Calculations on indium incorporated at one Al lattice site 5.3 Å beneath the Al3Ta(110) surface (Al-terminated) with RPBE on rescaled rev-vdW-DF2 geometries (remark: the same calculation in rev-vdW-DF2 missed its lab check on pure metals) yield a substitution energy (In taken from gaseous InH3 minus 3/2 H2, Al returned to solid Al) of -0.52 eV.
Calculations on Ta in place of one Co atom 2.1 Å below the Al/Co-terminated CoAl(110) surface with r²SCAN+rVV10 on rescaled rev-vdW-DF2 geometries (remark: the same calculation in rev-vdW-DF2 missed its lab check on pure metals; the slab may have a lower magnetic state) yield a substitution energy (Ta taken from solid Ta, Co returned to ferromagnetic solid Co) of 1.39 eV.
Calculations on Ge substituting for one Mo atom at a depth of 4.6 Å in Si-terminated hexagonal MoSi2(10-11) with r²SCAN+rVV10 on rescaled rev-vdW-DF2 geometries (remark: the same calculation in rev-vdW-DF2 missed its lab check on pure metals) yield a substitution energy (Ge taken from solid Ge, Mo returned to solid Mo) of 5.05 eV.
Calculations on N in place of one Ta atom 3.3 Å below the Si-terminated TaSi2(10-12) surface (N relaxes off the site) with rev-vdW-DF2 (remark: this method missed its lab check on pure metals) yield a substitution energy (N taken from gaseous NH3 minus 3/2 H2, Ta returned to solid Ta) of 4.05 eV and a segregation energy (from the like site 4.2 Å deep, negative if this site is favored) of -0.72 eV.
With RPBE on rescaled rev-vdW-DF2 geometries, we obtain for Ag in place of one Ru atom 3.9 Å below the stepped Ru(10-15) surface (remark: the same calculation in rev-vdW-DF2 missed its lab check on pure metals) a substitution energy (Ag taken from solid Ag, Ru returned to solid Ru) of 1.74 eV.
With r²SCAN, we obtain for an Cu atom occupying an Ru site in amorphous Ru46W28N26 (mean over sites) (remark: not checked against measurements; a learned potential made the glass; only 2 sites gave a value) a substitution energy (against bulk Cu and bulk Ru) of 0.46 eV.
Calculations on In in place of one Mo atom 4.0 Å below the stepped Mo(321) surface with RPBE on rescaled rev-vdW-DF2 geometries (remark: the same calculation in rev-vdW-DF2 missed its lab check on pure metals) yield a substitution energy (In taken from gaseous InH3 minus 3/2 H2, Mo returned to solid Mo) of -0.58 eV.
Calculations on I in place of one W atom 3.1 Å below the Si-terminated tetragonal WSi2(112) surface with BEEF-vdW on rescaled rev-vdW-DF2 geometries (remark: the same calculation in rev-vdW-DF2 missed its lab check on pure metals; metastable, as a structure with a displaced host atom lies over 1 eV lower) yield a substitution energy (I taken from gaseous HI minus ½ H2, W returned to solid W) of 6.36 eV.
With RPBE on rescaled rev-vdW-DF2 geometries, we obtain for W in place of one Ir atom 2.3 Å below the Al/Ir-terminated IrAl(110) surface (remark: the same calculation in rev-vdW-DF2 missed its lab check on pure metals) a substitution energy (W taken from solid W, Ir returned to solid Ir) of 2.87 eV and a segregation energy (from the like site 4.4 Å deep, negative if this site is favored) of -0.08 eV.
Calculations on substitutional W at the Ru site 4.2 Å below the Ru/Si-terminated (110) surface of CsCl-type RuSi with rev-vdW-DF2 (remark: this method missed its lab check on pure metals) yield a substitution energy (W taken from solid W, Ru returned to solid Ru) of 1.77 eV.
Calculations on a single Ge dopant replacing a host atom 2.2 Å under the W(110) surface with RPBE on rescaled rev-vdW-DF2 geometries (remark: the same calculation in rev-vdW-DF2 missed its lab check on pure metals) yield a substitution energy (Ge taken from solid Ge, W returned to solid W) of 1.36 eV and a segregation energy (from the like site 4.4 Å deep, negative if this site is favored) of 0.17 eV.
With r²SCAN, we obtain for an Re atom occupying an W site in amorphous W2N (mean over sites) (remark: not checked against measurements; a learned potential made the glass) a substitution energy (against bulk Re and bulk W) of -0.03 eV.
With rev-vdW-DF2, we obtain for Ru_Ir in IrSi(011) (Si-terminated, site depth 0.8 Å) (axes b < a < c) (remark: this method missed its lab check on pure metals) a substitution energy (Ru taken from solid Ru, Ir returned to solid Ir) of 0.45 eV and a segregation energy (from the like site 3.5 Å deep, negative if this site is favored) of 0.11 eV.
With RPBE on rescaled rev-vdW-DF2 geometries, we obtain for As substituting for one Ir atom 4.6 Å beneath the stepped Ir(211) surface (remark: the same calculation in rev-vdW-DF2 missed its lab check on pure metals) a substitution energy (As taken from gaseous AsH3 minus 3/2 H2, Ir returned to solid Ir) of 1.21 eV.
With r²SCAN+rVV10 on rescaled rev-vdW-DF2 geometries, we obtain for a single Hf dopant replacing a host atom 4.7 Å under the Al(111) surface (remark: the same calculation in rev-vdW-DF2 missed its lab check on pure metals) a substitution energy (Hf taken from solid Hf, Al returned to solid Al) of -1.15 eV.
With r²SCAN, we obtain for Mo on Ta's site in amorphous TaC (mean over sites) (remark: not checked against measurements; a learned potential made the glass) a substitution energy (against bulk Mo and bulk Ta) of 0.91 eV.
Calculations on an Mo atom occupying an Ta site in amorphous Ta50N32O18 (mean over sites) with r²SCAN (remark: not checked against measurements; a learned potential made the glass) yield a substitution energy (against bulk Mo and bulk Ta) of 0.75 eV.
Calculations on a single F dopant replacing a host atom 4.1 Å under the Cu(111) surface with r²SCAN+rVV10 on rescaled rev-vdW-DF2 geometries (remark: the same calculation in rev-vdW-DF2 missed its lab check on pure metals) yield a substitution energy (F taken from gaseous HF minus ½ H2, Cu returned to solid Cu) of 1.84 eV.
Calculations on a single Ta dopant replacing a host atom 2.2 Å under the Ti(0001) surface with r²SCAN+rVV10 on rescaled rev-vdW-DF2 geometries (remark: the same calculation in rev-vdW-DF2 missed its lab check on pure metals; magnetic, but relaxed without spin) yield a substitution energy (Ta taken from solid Ta, Ti returned to solid Ti) of 0.29 eV.
Calculations on Si-terminated C54-TiSi2(111) with one Ti atom 1.0 Å below the surface replaced by Ir (axes a < b < c) with BEEF-vdW on rescaled rev-vdW-DF2 geometries (remark: the same calculation in rev-vdW-DF2 missed its lab check on pure metals; the clean surface is partly reconstructed) yield a substitution energy (Ir taken from solid Ir, Ti returned to solid Ti) of -0.13 eV and a segregation energy (from the like site 4.7 Å deep, negative if this site is favored) of -1.05 eV.
With r²SCAN+rVV10 on rescaled rev-vdW-DF2 geometries, we obtain for I_Ru in RuAl(100) (Al-terminated, site depth 4.3 Å) (remark: the same calculation in rev-vdW-DF2 missed its lab check on pure metals) a substitution energy (I taken from gaseous HI minus ½ H2, Ru returned to solid Ru) of 4.08 eV.
With r²SCAN+rVV10 on rescaled rev-vdW-DF2 geometries, we obtain for W_Si in ZrSi2(021) (Si-terminated, top-plane site) (axes c < a < b) (remark: the same calculation in rev-vdW-DF2 missed its lab check on pure metals) a substitution energy (W taken from solid W, Si returned to solid Si) of 3.72 eV and a segregation energy (from the like site 5.6 Å deep, negative if this site is favored) of 1.15 eV.
With RPBE on rescaled rev-vdW-DF2 geometries, we obtain for Mo_Si in NiSi2(111) (Si-terminated, top-plane site) (Mo relaxes off the site) (remark: the same calculation in rev-vdW-DF2 missed its lab check on pure metals) a substitution energy (Mo taken from solid Mo, Si returned to solid Si) of 0.26 eV and a segregation energy (from the like site 4.6 Å deep, negative if this site is favored) of -0.41 eV.
With rev-vdW-DF2, we obtain for sulfur incorporated at one Si lattice site 4.5 Å beneath the CoSi2(111) surface (Si-terminated) (remark: this method missed its lab check on pure metals; the thin clean slab is slightly more stable with its upper planes slid) a substitution energy (S taken from gaseous H2S minus H2, Si returned to solid Si) of 0.80 eV and a segregation energy (from the like site 6.1 Å deep, negative if this site is favored) of 0.01 eV.